Computed values

When a freestanding (101)-oriented ZrO₂ thin film 5 cation layers thick, cut from the ferroelectric orthorhombic Pca2_1 phase (polar axis along c, clean surfaces) is calculated with PBEsol on r²SCAN+rVV10 geometries (remark: not checked against measurements; it may have no barrier to the lower form; only metastable), the vacuum level at the polarization's positive face minus that at its negative face is -1.28 eV.